- Nb5VRu4 (C2/m): DFT-r2SCAN mean Bader effective charge QB of Nb 0.82 e, mean Bader effective charge QB of V 0.88 e, mean Bader effective charge QB of Ru -1.24 e